## (100) CsVS3 surface (No. 2), film thickness 10.3 Å
PBEsol+DMFT results
max. long-lived d moment (PM state): 0.891 μB
maximum instantaneous local moment of a d shell: 1.921 μB

## (010) Ga5Ge surface (No. 65), film thickness 11.9 Å
SevenNet-0 (machine-learned potential) results
γ_surf: 0.31 J m-2

## Sc2CdSnO6 (No. 146), neutral cadmium-site vacancy, 40 atoms per supercell
LDA results
net spin magnetization integrated over the cell: 2 μB
maximum site-projected spin moment: 0.338 μB

## Al3P2As (No. 6), gallium substitutional on aluminum (site 5 of 6), 1 out of 12
rev-vdW-DF2 results
calculated largest Eg near the Fermi energy: 1.341 eV
calculated HOMO-LUMO energy gap ΔEHL: 1.341 eV

## CsYSnCl6 (No. 149)
LDA results
remark: doubtful
electron band mass: 2.02 mₑ

## Ca3MgIn (Cmcm), (001) surface, 10.9 Å film
GGA-PBEsol results
γ_surf: 0.65 J m-2

## NiSeO3 (No. 62)
HISS results
remark: not the ground state
net magnetic moment μ: 0.40 μB per atom

## Ti2RhSi2 (P4/mbm)
r2SCAN+SOC results
DOS within ~0.4 eV of EF: 0.501 states/eV per atom

## Ba2ZrTiO6 (P4mm), neutral Zr interstitial, 30-atom cell, from the pure elements
r²SCAN results
energy of formation: 6.38 eV

## (010) LaPtAuAl5 surface (No. 44), film thickness 10.9 Å
TM results
calculated E_gap: 0.00 eV

## (101) Pd5Ag surface (No. 123), film thickness 10.7 Å
MS1 results
remark: doubtful: it includes the strain energy of another functional's geometry
γ_surf: 1.55 J m-2

## PdTa2Te6 (C2/m), neutral Pd-on-Te antisite (site 3 of 3), 27-atom cell
HSE12s results
DOS within ~0.4 eV of EF: 0.282 states/eV per atom